Computed values

CuS$_{2}$ [Pnnm] was studied in r²SCAN, where its Bader partial charge averaged over Cu sites equals 0.68 e and its Bader partial charge averaged over S sites equals -0.34 e.